{"compound": "tetragonal Ni₆GeTe₂", "space_group": "I4mm", "method": "SevenNet-l3i5 (machine-learned potential)", "C44 [GPa]": 27.49, "Hill-averaged Poisson ratio": 0.372, "polycrystalline P-wave velocity [km s⁻¹]": 4.038, "transverse sound velocity vt of the polycrystalline aggregate [km s⁻¹]": 1.825, "Debye temperature (elastic) [K]": 250.4}
{"compound": "Mg5Pt6In", "space_group": "Immm", "method": "PBEsol", "Debye temperature (elastic) [K]": 317.1}
{"compound": "orthorhombic RhPt₅", "space_group": "Cmmm", "method": "PBEsol", "bulk modulus [GPa]": 289}
{"compound": "triclinic InGa₃Al₃Sb₇", "space_group": "P1", "method": "HISS", "theoretical largest eigenvalue gap in the neighborhood of the Fermi level [eV]": 1.508, "theoretical occupied-unoccupied gap [eV]": 1.508}
{"compound": "rhombohedral ScZrP₂", "space_group": "R3̄m", "system": "neutral Sc vacancy (V_Sc), calculated in a cell of 52 atoms", "method": "HISS", "DOS near EF (about ±0.4 eV) [states/eV per atom]": 0.246}
{"compound": "monoclinic La₃Ni₄Si₂", "space_group": "C2/m", "system": "(010)-oriented surface, film thickness 8.0 Å", "method": "HSE06", "electron work function [eV]": 3.5}
{"compound": "stannite Cu₂HgSiTe₄", "system": "substitutional Ag impurity at the Hg site (Ag_Hg), 1 of 5 replaced", "method": "r2SCAN", "cell length a [Å]": 6.137, "cell parameter along the c axis [Å]": 11.81, "avg. dopant–NN distance (4 neighbors) [Å]": 2.777, "change in average atomic volume [%]": -0.686}
{"compound": "cubic SrCaAgBi", "space_group": "F4̄3m", "method": "r²SCANh", "remark": "doubtful", "theoretical largest eigenvalue gap in the neighborhood of the Fermi level [eV]": 0.516, "theoretical occupied-unoccupied gap [eV]": 0.516}
{"compound": "orthorhombic La₅Rh₂Au", "space_group": "Fmmm", "system": "substitutional Pd impurity at the Rh site (Pd_Rh), 1 of 8 replaced", "method": "HSE06", "energy of substitution [eV]": 0.1}
{"compound": "orthorhombic BeCd₃Te₂Se₂", "space_group": "Cmm2", "method": "r2SCAN", "formation energy per atom [eV/atom]": -0.6}
{"compound": "cubic CrRh₃", "space_group": "Pm3̄m", "system": "(311)-oriented surface, film thickness 6.8 Å", "method": "LDA", "remark": "doubtful: it includes the strain energy of another functional's geometry", "surface energy σ [J/m^2]": 3.2}
{"compound": "monoclinic Hf₄SnSe₉Te", "space_group": "Cm", "method": "HSE06+D3(BJ)", "theoretical largest eigenvalue gap in the neighborhood of the Fermi level [eV]": 0.515, "theoretical occupied-unoccupied gap [eV]": 0.515}
{"compound": "trigonal Ti₆CO₂", "space_group": "P3̄1m", "system": "substitutional B impurity at the O site (B_O), 1 of 6 replaced", "method": "SCAN+rVV10", "remark": "doubtful: it includes the strain energy of another functional's geometry", "energy of substitution [eV]": 5.2}
{"compound": "monoclinic Ta₃WCu₄Al₄", "space_group": "Cm", "system": "neutral Cu on the Al site (Cu_Al) (next to 2 Al, 4 Cu and 6 Ta), 36 atoms per supercell, pure elements as reference", "method": "LDA", "remark": "doubtful: it includes the strain energy of another functional's geometry", "ΔEf [eV]": 1.1}
{"compound": "Mg2MnGaN4", "space_group": "Pmn21", "system": "(110) surface, 8.5 Å film", "method": "WC", "net spin moment [Bohr magnetons per atom]": 0.2}
{"compound": "rhombohedral SrCuAl₂", "space_group": "R3̄m", "system": "substitutional Ca impurity at the Sr site (Ca_Sr), 1 of 8 replaced", "method": "PBEsol", "cell length a [Å]": 4.218, "cell parameter along the c axis [Å]": 17.24, "avg. dopant–NN distance (20 neighbors) [Å]": 3.726, "change in average atomic volume [%]": -0.996}